Computed values

| Formula | Case | Theory | Remark | Result |
|---|---|---|---|---|
| IrCl(CO)3 on the Si-terminated IrSi(011) surface (axes b < a < c) with a precoverage of 10.2 H per nm² | 1.57 nm² cell | r²SCAN+rVV10//rev-vdW-DF2 | the same calculation in rev-vdW-DF2 missed its lab check on clean surfaces; the layer rearranges into a higher form than its reference, and a lower one may exist | binding energy to the surface (negative if bound) -2.50 eV |
| NO adsorbed on a Rh(111) slab already carrying 2.5 Me-amd per nm² | 1.57 nm² cell, Me-amd: N,N'-dimethylacetamidinate | RPBE//rev-vdW-DF2 | the same calculation in rev-vdW-DF2 missed its lab check on clean surfaces; the clean surface's cell may differ in width | shift in adsorption energy vs. the clean surface (positive if weaker) 0.00 eV |
| 4H-carborundum | complex formed by interstitial F and a Ga-on-Si substitution (F_i–Ga_Si), 4H polytype, charge -1, spin 1/2, on the hexagonal site of Si, about C1 symmetry | DFT-HSE06 | this charge is never the stable one | summed spin population Σρ(C) 0.85 electrons; summed spin population Σρ(F) 0.06 electrons; summed spin population Σρ(Ga) 0.04 electrons; summed spin population Σρ(Si) 0.04 electrons |
| amorphous In-Ga-Zn oxide (In:Ga:Zn = 5:1:3) | In atom (bonded to 5 O; 3.38 Å from the defect) at interstitial H (charge -1; as H on metal; nearest metals Zn at 1.7 Å, In at 1.9 Å, In at 2.7 Å, In at 3.3 Å and Ga at 3.3 Å) | DFT-r2SCAN | not checked against measurements; a learned potential made the glass; usually not the lowest form at this charge; without the cell's charged background, about 0.2 eV higher per unit of positive charge; with the core hole its sign may differ | initial-state indium 1s core-electron binding energy minus its mean value in the film without defects -0.08 eV; initial-state In 1s core-level binding energy shift relative to the same atom in the defect-free structure -0.10 eV |